Simulation summary

## SiH4(ads) → SiH3(ads) + H(ads) on Ru(0001) at a Cl precoverage of 6.9 nm⁻², surface cell area 1.02 nm²
r²SCAN+rVV10//rev-vdW-DF2 results
remark: the same calculation in rev-vdW-DF2 missed its lab check on clean surfaces' barriers; any barrier to entering the layer is left out
transition-state level on the energy profile, with the gas-phase reactant as zero: -1.17 eV

## HCHO* dissociation to HCO* and H* on the Mo(110) surface at a Cp precoverage of 2.3 nm⁻², surface cell area 1.75 nm²
RPBE//rev-vdW-DF2 results
remark: any barrier to entering the layer is left out
transition-state level on the energy profile, with the gas-phase reactant as zero: -0.91 eV